Calculated properties

Calculations on the gas-phase reaction Sn(tBu)(NMe2)3 + HF → SnF(NMe2)3 + isobutane with r2SCAN-D4//PBE0-D3(BJ) (remark: not checked against measurements; the barrier from the reactants' complex may be much higher) yield an activation enthalpy at 298 K (one step, from separated reactants) of 75.6 kJ/mol. With DD-r2SCAN, we obtain for a carbon-on-aluminum substitution (C(Al)) in α-alumina (in its lowest form at each charge) (remark: not checked against measurements) a transition level above valence band (0/-1) of 6.39 eV, a pressure coefficient of the transition level's height above the valence band (0/-1) of 12 meV/GPa and a pressure coefficient of the transition level's depth below the conduction band (0/-1) of 39 meV/GPa. Calculations on Rh(CH2CHCH2)(CO)2 + O2 + H2 thermal ALD of Rh on an Rh(111) substrate, reactants dosed in the order listed (doses: 10 Pa for 2 s then 100 Pa for 10 s then 100 Pa for 10 s, with 5 s purges) with a mean-field microkinetic model on rev-vdW-DF2 (worse than guessing on published processes) (remark: this model missed its lab check; depends on steps whose barriers are unknown; the model has no sink for the precursor's carbon, so any that stays limits growth; self-limited growth) yield a net Rh growth per cycle (100 °C) of 1.0 atoms/nm² and a net Rh growth per cycle (200 °C) of 4.1 atoms/nm². Calculations on the magnesium interstitial (Mg(i)) in α-arsenic triselenide (in the growth that favours it most, with chemical potentials relative to the elements of -2.72 eV for Mg) with r2SCAN+rVV10 with HSE06 band edges (remark: not converged with the cell's size; a lower state may be missing; not checked against measurements) yield a formation energy with Fermi level at valence band top (charge 0) of 2.15 eV. Calculations on a C atom (bonded to 3 H and C; one of 12 alike) of gaseous tetrakis(tert-butoxo)tin (Sn(OtBu)4) (isolated molecule) with r2SCAN on r2SCAN+rVV10 geometries yield a Bader charge of C (ground state) of 0.03 e, a Bader charge of C (with the core hole, counting its charge) of -1.07 e and a range of the initial-state C 1s shifts over the like atoms (highest less lowest) of 0.22 eV. Calculations on the reaction F(g) → F(surface) on initially bare Si0.5Ge0.5(100), with buckled dimers (p(2×2)), after adsorbing 13.1 F per nm² (1.23 nm² cell) with rev-vdW-DF2//r2SCAN+rVV10 (remark: r2SCAN+rVV10 missed its lab check on metals; a rebuilt layer, which a real surface needn't reach; one random arrangement of the alloy) yield a mean reaction energy (from zero up to this coverage) of -5.32 eV. With PBE0-D3(BJ) on r2SCAN+rVV10 geometries, we obtain for one CO molecule in amorphous SiO2 of low density (at one cell's bottleneck, in a ring of 8 Si and 8 O atoms, centred 2.76 Å from the nearest atom of the undisturbed glass, closest contact C to O 2.85 Å) (remark: not checked against measurements; the glass is a bond-switching model) a barrier to permeation (highest point of the easiest path through the glass, relative to the free gas) of -0.13 eV and a barrier to diffusion (highest point of the easiest path through the glass, relative to the lowest site) of 0.22 eV. With DFT-r2SCAN, we obtain for a tin–vacancy defect pair (Sn(Ga)–V(O)) in monoclinic gallium oxide (charge +1, on the O site with 3 Ga at 1.84 to 1.94 Å and the Ga site with 4 O at 1.84 to 1.87 Å) a Bader charge of O (mean over 2 atoms 2.4 Å from the defect's centre) of -1.29 e, a Bader charge of Ga (mean over 2 atoms 2.6 Å from the defect's centre) of 1.90 e, a Bader charge of O (one atom 2.6 Å from the defect's centre) of -1.30 e, a Bader charge of O (mean over 4 atoms 3.0 Å from the defect's centre) of -1.30 e, a Bader charge of O (mean over 2 atoms 3.1 Å from the defect's centre) of -1.29 e and a Bader charge of O (one atom 3.2 Å from the defect's centre) of -1.30 e. With rev-vdW-DF2, we obtain for an isolated manganese atom adsorbed on the graphene basal plane (remark: the same calculation in r2SCAN+rVV10 missed its lab check on metal adatoms) an adsorption energy from the free atom (negative if bound) of -0.196 eV. Calculations on perovskite-type SrTiO3 in which hafnium replaces 1 of the titanium atoms in 4 formula units ((111) film at -2% biaxial strain, space group P1, pseudocubic axes a ≤ b ≤ c) with DFT-PBEsol (remark: not checked against measurements; for one orientation of the dopants; omits the quantum motion that keeps real SrTiO3 non-polar; includes local shifts around the defects) yield a mean polar displacement of Ti along a of 0.017 Å, a mean polar displacement of Ti along b of 0.001 Å and a mean polar displacement of Ti along c of 0.064 Å. Calculations on a free-standing (110) film of 8 cation layers cut from polar orthorhombic (Pca21) HfO2 (polar axis c, bare) with r2SCAN+rVV10 (remark: the same calculation in HSE06 missed its lab check; the k-mesh can miss a band edge) yield an ionisation energy (from the bulk band edge, mean of both faces) of 6.24 eV. Calculations on interstitial O at the asymmetric 53° GB in hexagonal close-packed Ru with boundary planes (12 -10 -2 3)/(-4 -6 10 13) (site ranked 3 of 161 from the most stable by a learned potential, 0.77 solute atoms per nm²) with LAK + Landauer transport (remark: the same calculation in r2SCAN missed its lab check on pure metals' clean boundaries) yield a specific resistance added to the clean boundary's of 0.009 fΩ m², a specific resistance of 0.804 fΩ m², a mean electron reflection probability (incident from the (12 -10 -2 3) grain) of 52.5 %, a mean electron reflection probability (incident from the (-4 -6 10 13) grain) of 59.7 % and a Landauer conductance per area of 0.6973 ×10¹⁵ S/m². With HSE06 ΔSCF on r2SCAN geometries, we obtain for an O atom (of a hydroxyl; neighbours Ga at 1.90 Å (which has 4 O), Zn at 2.07 Å (5 O), In at 2.52 Å (5 O); H at 0.972 Å; 0.97 Å from the defect) at interstitial H (charge -1; as a hydroxyl; nearest metals Ga at 2.5 Å, Zn at 2.5 Å, Ga at 2.9 Å, Zn at 2.9 Å and Zn at 3.2 Å) in InGaZnO4 (amorphous, low density, 4.75 g/cm³) (remark: a learned potential made the glass; metals trap two of the electrons, and in HSE06 such forms are almost never as stable as charge +1; includes a lasting rearrangement of the glass; without the cell's charged background, about 0.2 eV higher per unit of positive charge) a core-level O 1s binding-energy shift (relative to its element's mean in the defect-free film) of 1.43 eV. With r2SCAN + Landauer transport, we obtain for Co substituting for Al at the Σ3 (112)[1-10] symmetric tilt grain boundary in CsCl-type NiAl (1.24 solute atoms per nm²) (remark: this method missed its lab check on pure metals' clean boundaries; the functionals differ widely on the added resistance; what a magnetic solute adds depends strongly on the functional; may not be converged) a specific resistance added to the clean boundary's of 0.064 fΩ m², a specific resistance of 0.355 fΩ m², a mean electron reflection probability of 27.1 % and a Landauer conductance per area of 0.7637 ×10¹⁵ S/m². Calculations on the removal of one surface atom as Ge(g) on Ge(100) slab with O surface coverage of 1.6 atoms per square nanometre, built from the bare p(2×2) surface with buckled dimers (1.28 nm² cell) with rev-vdW-DF2//r2SCAN+rVV10 (remark: not checked against measurements; a rebuilt layer, which a real surface needn't reach; an upper bound) yield a removal energy (at the easiest site found, with any ligands taken from the surface) of 4.64 eV. Calculations on interstitial H near SiO2 on polar GaN faces (3.9 Å into the amorphous SiO2 from interface 2, the N face, (000-1), of GaN against SiO2, bonded to 1 O at charge +1, bonded to 1 Ga at charge -1, Fermi level at the VBM of GaN, against H2 molecules) with DFT-HSE06 (remark: one site in one model; not checked against measurements) yield a formation energy (charge +1) of -2.94 eV. With harmonic transition-state theory on optB88-vdW//rev-vdW-DF2, we obtain for the reaction Cu(acac)2* → Cu(acac)* + acac* on Al-terminated θ-CuAl2(001) precovered with 21.9 Cu per nm² (1.83 nm² cell, acac: acetylacetonate) (remark: the same calculation in rev-vdW-DF2 missed its lab check on clean surfaces' barriers; the surface itself rearranges; the layer rearranges into a lower form than its reference; an adsorbed state may be short-lived; it may split as it lands; the barrier may be far too high, as the path may not begin at the reactant's lowest pose; counts from the reactant's rearranged layer; the layer is metastable; may be too fast, as any rise to the separated fragments isn't counted) a log10 of the forward rate constant in s⁻¹ (200 °C) of 10.7, a log10 of the forward rate constant in s⁻¹ (300 °C) of 11.2 and a log10 of the forward rate constant in s⁻¹ (400 °C) of 11.5. Calculations on the transformation of Si(CH3)3(OSiH3) + H2SO4 into Si(CH3)3(OS(O)2(OH)) + SiH3(OH) with H2O as the solvent (undissociated molecules at 1 mol/L in pure water, no explicit solvent) with LC-ωPBE-D3(BJ)/SMD//B3LYP-D4 (remark: checked against only a few measurements) yield a Gibbs energy of reaction at 25 °C of -4.8 kJ/mol. Calculations on a free-standing (011) slab of polar orthorhombic (Pca21) ZrO2 with 12 cation layers (polar axis c, 1×2 cell, with 1 × (O²⁻ added on the positive face and O²⁻ taken off on the negative face) per 76 Å² cell) with r2SCAN+rVV10 (remark: not checked against measurements) yield a mean cation Bader charge in cation layer 1 (counted from the polarization's positive face) of 2.60 e, a mean cation Bader charge in cation layer 2 (counted from the polarization's positive face) of 2.66 e, a mean cation Bader charge in cation layer 3 (counted from the polarization's positive face) of 2.68 e, a mean cation Bader charge in cation layer 4 (counted from the polarization's positive face) of 2.68 e, a mean cation Bader charge in cation layer 5 (counted from the polarization's positive face) of 2.68 e and a mean cation Bader charge in cation layer 6 (counted from the polarization's positive face) of 2.68 e. Calculations on the isolated neutral Si–K diatomic system (lowest electronic state found, classical scattering by the repulsive part of the potential, by centre-of-mass energy) with scalar-relativistic r2SCAN (remark: not checked against measurements) yield a momentum-transfer cross section (at 100 eV) of 3.40 Å², a momentum-transfer cross section (at 300 eV) of 1.82 Å², a momentum-transfer cross section (at 1000 eV) of 0.781 Å² and a momentum-transfer cross section (at 3000 eV) of 0.334 Å². With r2SCAN+rVV10, we obtain for HBr adsorbed on bare β-Si3N4(0001) (coverage 0.67 per nm², intact) (remark: the surface is metastable, as it has a lower form; at best metastable, as a reacted form is lower in r2SCAN+rVV10) a net Bader charge on the adsorbate of 0.05 e and a vacuum level shift on adsorption of -0.58 eV. With rev-vdW-DF2, we obtain for an ordered monolayer of the carboxylic acid C5H10O2 (R-COOH → RCOO* + ½ H2, R = butyl) on unmodified gold (111) (remark: this kind of calculation missed its lab check; without the herringbone reconstruction) a packing density with the lowest energy per molecule (out of 3.92, 4.58 and 5.49) of 3.92 molecules/nm². Calculations on a system of two uncharged Sc atoms in free space (lowest electronic state found, classical scattering by the repulsive part of the potential, by centre-of-mass energy) with scalar-relativistic LDA (remark: not checked against measurements) yield a momentum-transfer cross section (at 100 eV) of 3.27 Å², a momentum-transfer cross section (at 300 eV) of 1.91 Å², a momentum-transfer cross section (at 1000 eV) of 0.958 Å² and a momentum-transfer cross section (at 3000 eV) of 0.442 Å². Calculations on the gas-phase reaction RuBr3 → RuBr2 + Br with a collision-limit estimate on CCSD(T)//PBE0-D3(BJ) (remark: not checked against measurements; spin-orbit coupling is treated only roughly; the program warned about an electronic state) yield a log10 of an upper bound on the high-pressure rate constant in s⁻¹ (200 °C) of -4.1, a log10 of an upper bound on the high-pressure rate constant in s⁻¹ (300 °C) of -0.7 and a log10 of an upper bound on the high-pressure rate constant in s⁻¹ (400 °C) of 1.7. With ωB97X-D3(BJ), we obtain for the transition state of the gas-phase abstraction Si(CH3)3(N(CH3)2) + CH3 → Si(CH2)(CH3)2(N(CH3)2) + CH4 (doublet path) a magnitude of the imaginary frequency of 1801 cm-1, a total Hirshfeld charge on the first reactant's atoms of 0.01 e and a net spin population on the first reactant's atoms of 0.49. With r2SCAN-D4/SMD//B3LYP-D4 with no outer waters and a literature proton hydration energy, we obtain for the deprotonation of [VOF3(HF)(H2O)] to [VOF4(H2O)]⁻ and H⁺ in aqueous solution (remark: the same calculation in ωB97M-V/SMD missed its lab check; the method's mean absolute error on like measurements is 4.0 log units) a pKa at 25 °C of -10.4. With a collision-limit estimate on CCSD(T)//PBE0-D3(BJ), we obtain for the gas-phase reaction LaCl3(NCMe) → LaCl3 + MeCN (NCMe: acetonitrile) (remark: not checked against measurements) a log10 of an upper bound on the high-pressure rate constant in s⁻¹ (200 °C) of 4.6, a log10 of an upper bound on the high-pressure rate constant in s⁻¹ (300 °C) of 6.8 and a log10 of an upper bound on the high-pressure rate constant in s⁻¹ (400 °C) of 8.3. Calculations on dissolved Co in TiB2 (P6/mmm) (rich limits set by the pure elements or spontaneous vacancies, ignoring other compounds) with PBEsol on r2SCAN geometries (remark: the same calculation in r2SCAN missed its lab check; may not be converged with the cell's size; this route is in doubt) yield an equilibrium activation energy of diffusion by Ti vacancies, from its most stable site (Ti-rich) of 12.92 eV and an equilibrium activation energy of diffusion by Ti vacancies, from its most stable site (B-rich) of 7.19 eV. With r2SCAN+rVV10, we obtain for one HCl molecule in phosphosilicate glass with one P to eight Si (modelled as Si32P4O74) (at one cell's lowest site, centred 3.03 Å from the nearest atom of the undisturbed glass, closest contact H to O 1.78 Å, at rest) (remark: the glass is a bond-switching model; for the intact gas, which may also react with the glass) a harmonic wavenumber of the guest with the glass held still (highest mode) of 2560 cm-1, a harmonic wavenumber of the guest with the glass held still (2nd highest mode) of 540 cm-1, a harmonic wavenumber of the guest with the glass held still (3rd highest mode) of 490 cm-1, a harmonic wavenumber of the guest with the glass held still (4th highest mode) of 130 cm-1, a harmonic wavenumber of the guest with the glass held still (5th highest mode) of 100 cm-1 and a harmonic wavenumber of the guest with the glass held still (6th highest mode) of 80 cm-1. Calculations on O-vacancy defect near the interface of an amorphous HfO2 film on amorphous InGa3Zn2O8 (2.0 Å into the amorphous HfO2 from interface 2, at a site bonded to 3 Hf) with TASK (remark: one site in one model; shallow levels aren't counted; a lower structure may be missing) yield a stable charge across the gap of amorphous InGa3Zn2O8 of 2 e. With r2SCAN+rVV10, we obtain for the reaction AlBr* + 2 F* → AlF2Br(g) at the added Al atom (originally bonded to 5 F) on α-AlF3(01-12) with a single AlF3 ad-unit (1.92 nm² cell) (remark: not checked against measurements) a desorption energy of the etch product of 3.37 eV. With r2SCAN on HSE06 geometries, we obtain for a titanium-on-tin substitution (Ti(Sn)) in rutile tin dioxide (charge +1, spin 1/2, about C2v symmetry, nucleus: Ti with 6 O at 1.85 to 2.21 Å, part of the defect, 2.21 Å from the atom with the most spin) (remark: transition-metal guests' couplings missed their lab check; in a test radical the isotropic part was over 25% off the all-electron value) an isotropic ⁴⁷Ti hyperfine coupling a of 2.96 MHz and an axial ⁴⁷Ti hyperfine coupling b (A∥ = a + 2b) of -0.15 MHz.